- Sn impurity at the Σ7 (321)[1̄11] symmetric tilt grain boundary of face-centered cubic Ir, Ir substitutional site, 1.4 Å off the boundary plane, 1 solute/0.83 nm²: r2SCAN meta-GGA (remark: this method missed its lab check) solute segregation energy, referenced to a substitutional site in bulk Ir (negative values favour segregation) -0.48 eV
- F at the coincidence interface of Ir(111) with N-terminated WC-type TaN(0001), most stable interstitial site, one solute atom per 1.02 nm², matched at 16:13 surface cells, rotated by 13.9°, TaN strained by 2.7% and 2.7%: r2SCAN meta-GGA (remark: not checked against measurements; an idealized interface, with no sites tried inside the TaN) solute segregation energy, referenced to a substitutional site in bulk Ir (negative values favour segregation) -3.03 eV
- W at the Ir(111)/bcc Ta(110) coincidence interface, Γ = 1/0.77 atoms/nm², 6:5 interface supercell, twisted by 19.5°, Ta lattice strained 0.8% and -1.3%: DFT (PBEsol) (remark: not checked against measurements; an idealized interface, with no sites tried inside the Ta) minimum segregation energy over all sites, relative to a substitutional site in bulk Ir (negative if bound) 0.11 eV
- Al segregated to the coincidence interface between Ir(111) and N-terminated wurtzite AlN(0001̄), A = 0.77 nm² per solute, coincidence lattice of 4:3 surface meshes, azimuthal rotation 30°, AlN strained by 1% and 1%: r2SCAN meta-GGA (remark: not checked against measurements; an idealized interface, with no sites tried inside the AlN) minimum segregation energy over all sites, relative to a substitutional site in bulk Ir (negative if bound) -0.70 eV